Computed values

compound & theory & remark & activation energy in the easiest direction minus the bulk value [eV] & Q_gb,min − Q_bulk + E_seg [eV] \\
\hline
Si diffusion along the Σ17 (530)[001] symmetric tilt grain boundary in bcc W & DFT (PBEsol) & the same calculation in r2SCAN missed its lab check; may depend on the cell's width & -2.93 & -3.98 \\